Relaxed structures from a DFT study of these cases, among others:
- the reaction H(surface) + HCl(g) → Cl(surface) + H2(g) on Si(111), with one H on each top Si atom, after replacing 0.9 H per nm² by Cl
- the reaction H(surface) + 1/2 Cl2(g) → Cl(surface) + 1/2 H2(g) on Si(111), with one H on each top Si atom, after replacing 0.9 H per nm² by Cl
- the removal of one surface atom as SiCl(g) on Si(111), with one H on each top Si atom, after replacing 0.9 H per nm² by Cl
- the removal of one surface atom as SiH(g) on Si(111), with one H on each top Si atom
- the reaction H(surface) + HCl(g) → Cl(surface) + H2(g) on Si(111), with one H on each top Si atom, after replacing 2.6 H per nm² by Cl
- the reaction H(surface) + 1/2 Cl2(g) → Cl(surface) + 1/2 H2(g) on Si(111), with one H on each top Si atom, after replacing 2.6 H per nm² by Cl
- the removal of one surface atom as SiCl(g) on Si(111), with one H on each top Si atom, after replacing 2.6 H per nm² by Cl
- the removal of one surface atom as SiCl2(g) on Si(111), with one H on each top Si atom, after replacing 2.6 H per nm² by Cl

They can include metastable forms and reference structures, such as a clean host or a free molecule. Learned potentials proposed many of the starting structures, and made any amorphous part.

The surface at one coverage (ClH17Si54), relaxed in r2SCAN+rVV10 with the first 27 atoms held:
72
Lattice="11.531 0 0 -5.7655 9.9861 0 0 0 30" pbc="T T F"
H 1.922 1.11 2
H 5.765 1.11 2
H 9.609 1.11 2
H 0 4.438 2
H 3.844 4.438 2
H 7.687 4.438 2
H -1.922 7.767 2
H 1.922 7.767 2
H 5.766 7.767 2
Si 1.922 1.11 3.496
Si 5.765 1.11 3.496
Si 9.609 1.11 3.496
Si 0 4.438 3.496
Si 3.844 4.438 3.496
Si 7.687 4.438 3.496
Si -1.922 7.767 3.496
Si 1.922 7.767 3.496
Si 5.766 7.767 3.496
Si 0 0 4.28
Si 3.844 0 4.28
Si 7.687 0 4.28
Si -1.922 3.329 4.28
Si 1.922 3.329 4.28
Si 5.766 3.329 4.28
Si -3.844 6.657 4.28
Si 0 6.657 4.28
Si 3.844 6.657 4.28
Si -0.001 0.001 6.63
Si 3.841 0.001 6.628
Si 7.688 0.001 6.628
Si -1.921 3.331 6.629
Si 1.919 3.331 6.629
Si 5.765 3.332 6.628
Si -3.844 6.659 6.63
Si -0.001 6.657 6.629
Si 3.843 6.659 6.63
Si -0.001 2.22 7.418
Si 3.843 2.221 7.409
Si 7.687 2.221 7.409
Si -1.923 5.55 7.418
Si 1.922 5.55 7.418
Si 5.765 5.55 7.418
Si -3.845 8.878 7.418
Si -0.001 8.878 7.409
Si 3.843 8.878 7.418
Si -0.001 2.221 9.77
Si 3.833 2.227 9.761
Si 7.696 2.227 9.761
Si 5.764 5.55 9.769
Si -1.923 5.55 9.77
Si 1.921 5.55 9.77
Si -3.844 8.879 9.769
Si -0.001 8.868 9.762
Si 3.843 8.879 9.769
Si 1.92 1.11 10.535
Si 5.764 1.112 10.487
Si 9.609 1.11 10.535
Si -0.001 4.441 10.532
Si 3.843 4.442 10.535
Si 7.685 4.442 10.535
Si -1.925 7.769 10.535
Si 1.923 7.769 10.535
Si 5.764 7.769 10.532
H 1.92 1.115 12.029
H 9.609 1.115 12.029
H -0.001 4.44 12.027
H 3.84 4.439 12.029
H 7.69 4.439 12.029
H -1.92 7.767 12.029
H 1.918 7.767 12.029
H 5.765 7.769 12.027
Cl 5.765 1.112 12.576

The surface at one coverage (Cl3H15Si54), relaxed in r2SCAN+rVV10 with the first 27 atoms held:
72
Lattice="11.531 0 0 -5.7655 9.9861 0 0 0 30" pbc="T T F"
H 1.922 1.11 2
H 5.765 1.11 2
H 9.609 1.11 2
H 0 4.438 2
H 3.844 4.438 2
H 7.687 4.438 2
H -1.922 7.767 2
H 1.922 7.767 2
H 5.766 7.767 2
Si 1.922 1.11 3.496
Si 5.765 1.11 3.496
Si 9.609 1.11 3.496
Si 0 4.438 3.496
Si 3.844 4.438 3.496
Si 7.687 4.438 3.496
Si -1.922 7.767 3.496
Si 1.922 7.767 3.496
Si 5.766 7.767 3.496
Si 0 0 4.28
Si 3.844 0 4.28
Si 7.687 0 4.28
Si -1.922 3.329 4.28
Si 1.922 3.329 4.28
Si 5.766 3.329 4.28
Si -3.844 6.657 4.28
Si 0 6.657 4.28
Si 3.844 6.657 4.28
Si -0.001 0.001 6.629
Si 3.843 0.002 6.629
Si 7.686 0.002 6.629
Si -1.922 3.331 6.629
Si 1.92 3.331 6.629
Si 5.765 3.33 6.629
Si -3.845 6.659 6.629
Si -0.001 6.658 6.629
Si 3.844 6.659 6.629
Si -0.001 2.22 7.415
Si 3.843 2.221 7.415
Si 7.687 2.221 7.415
Si -1.923 5.55 7.415
Si 1.922 5.55 7.415
Si 5.765 5.549 7.415
Si -3.844 8.878 7.415
Si -0.001 8.878 7.415
Si 3.842 8.878 7.415
Si -0.001 2.21 9.768
Si 3.833 2.227 9.768
Si 7.696 2.227 9.767
Si 5.764 5.539 9.768
Si -1.933 5.556 9.768
Si 1.93 5.556 9.767
Si -3.835 8.884 9.767
Si -0.001 8.868 9.768
Si 3.833 8.884 9.768
Si 1.921 1.112 10.548
Si 5.764 1.112 10.495
Si 9.608 1.112 10.548
Si -0.001 4.441 10.495
Si 3.843 4.441 10.548
Si 7.686 4.44 10.548
Si -1.923 7.769 10.548
Si 1.921 7.769 10.548
Si 5.764 7.769 10.495
H 1.921 1.111 12.04
H 9.608 1.112 12.04
H 3.843 4.441 12.04
H 7.686 4.44 12.04
H -1.923 7.769 12.04
H 1.921 7.769 12.04
Cl 5.765 1.112 12.579
Cl -0.001 4.441 12.579
Cl 5.765 7.77 12.579

The surface at one coverage (Cl6H12Si54), relaxed in r2SCAN+rVV10 with the first 27 atoms held:
72
Lattice="11.531 0 0 -5.7655 9.9861 0 0 0 30" pbc="T T F"
H 1.922 1.11 2
H 5.765 1.11 2
H 9.609 1.11 2
H 0 4.438 2
H 3.844 4.438 2
H 7.687 4.438 2
H -1.922 7.767 2
H 1.922 7.767 2
H 5.766 7.767 2
Si 1.922 1.11 3.496
Si 5.765 1.11 3.496
Si 9.609 1.11 3.496
Si 0 4.438 3.496
Si 3.844 4.438 3.496
Si 7.687 4.438 3.496
Si -1.922 7.767 3.496
Si 1.922 7.767 3.496
Si 5.766 7.767 3.496
Si 0 0 4.28
Si 3.844 0 4.28
Si 7.687 0 4.28
Si -1.922 3.329 4.28
Si 1.922 3.329 4.28
Si 5.766 3.329 4.28
Si -3.844 6.657 4.28
Si 0 6.657 4.28
Si 3.844 6.657 4.28
Si 0 0.002 6.629
Si 3.842 0.001 6.629
Si 7.687 0.001 6.629
Si -1.923 3.329 6.629
Si 1.922 3.329 6.629
Si 5.765 3.33 6.629
Si -3.844 6.658 6.629
Si 0 6.659 6.629
Si 3.842 6.658 6.629
Si 0 2.221 7.415
Si 3.844 2.22 7.415
Si 7.686 2.22 7.415
Si -1.922 5.548 7.415
Si 1.921 5.548 7.415
Si 5.765 5.549 7.415
Si -3.845 8.877 7.415
Si 0 8.878 7.415
Si 3.844 8.877 7.415
Si -0.001 2.232 9.769
Si 3.854 2.214 9.769
Si 7.676 2.214 9.77
Si -1.912 5.543 9.769
Si 1.911 5.543 9.769
Si 5.765 5.561 9.769
Si -3.855 8.871 9.769
Si -0.001 8.89 9.769
Si 3.854 8.871 9.769
Si 1.921 1.111 10.518
Si 9.608 1.111 10.518
Si 3.843 4.439 10.518
Si 7.687 4.439 10.518
Si -1.923 7.768 10.518
Si 1.921 7.768 10.518
Si 5.765 1.11 10.568
Si -0.001 4.439 10.568
Si 5.765 7.768 10.568
H 5.764 1.111 12.058
H -0.001 4.44 12.058
H 5.764 7.768 12.058
Cl 1.921 1.111 12.589
Cl 9.609 1.111 12.59
Cl 3.843 4.44 12.589
Cl 7.687 4.44 12.589
Cl -1.922 7.769 12.589
Cl 1.922 7.769 12.589

The surface at one coverage (Cl9H9Si54), relaxed in r2SCAN+rVV10 with the first 27 atoms held:
72
Lattice="11.531 0 0 -5.7655 9.9861 0 0 0 30" pbc="T T F"
H 1.922 1.11 2
H 5.765 1.11 2
H 9.609 1.11 2
H 0 4.438 2
H 3.844 4.438 2
H 7.687 4.438 2
H -1.922 7.767 2
H 1.922 7.767 2
H 5.766 7.767 2
Si 1.922 1.11 3.496
Si 5.765 1.11 3.496
Si 9.609 1.11 3.496
Si 0 4.438 3.496
Si 3.844 4.438 3.496
Si 7.687 4.438 3.496
Si -1.922 7.767 3.496
Si 1.922 7.767 3.496
Si 5.766 7.767 3.496
Si 0 0 4.28
Si 3.844 0 4.28
Si 7.687 0 4.28
Si -1.922 3.329 4.28
Si 1.922 3.329 4.28
Si 5.766 3.329 4.28
Si -3.844 6.657 4.28
Si 0 6.657 4.28
Si 3.844 6.657 4.28
Si 0 0 6.629
Si 3.843 0.001 6.629
Si 7.687 0.001 6.629
Si -1.922 3.329 6.629
Si 1.922 3.329 6.629
Si 5.765 3.329 6.629
Si -3.844 6.658 6.629
Si 0 6.658 6.629
Si 3.843 6.658 6.629
Si 0 2.22 7.415
Si 3.843 2.219 7.415
Si 7.687 2.22 7.415
Si -1.922 5.548 7.415
Si 1.922 5.548 7.415
Si 5.765 5.548 7.415
Si -3.844 8.877 7.415
Si 0 8.877 7.415
Si 3.843 8.877 7.415
Si 0 2.219 9.77
Si 3.843 2.219 9.77
Si 7.687 2.219 9.77
Si -1.922 5.547 9.77
Si 1.921 5.548 9.77
Si 5.765 5.548 9.77
Si -3.844 8.876 9.77
Si 0 8.876 9.77
Si 3.843 8.876 9.77
Si 1.921 1.109 10.539
Si 5.765 1.109 10.539
Si 9.609 1.109 10.539
Si 0 4.438 10.539
Si 3.843 4.438 10.539
Si 7.687 4.438 10.539
Si -1.922 7.767 10.539
Si 1.921 7.767 10.539
Si 5.765 7.767 10.539
Cl 1.922 1.111 12.601
Cl 5.765 1.111 12.601
Cl 9.609 1.111 12.601
Cl 0 4.44 12.601
Cl 3.843 4.44 12.601
Cl 7.687 4.44 12.601
Cl -1.922 7.768 12.601
Cl 1.921 7.768 12.601
Cl 5.765 7.768 12.601
